Calculated properties

Formula  Symmetry  Method  Shear modulus μ [GPa]  Young's modulus [GPa]
SnBeAg2S4  I-42m, #121  r2SCAN+rVV10  21  57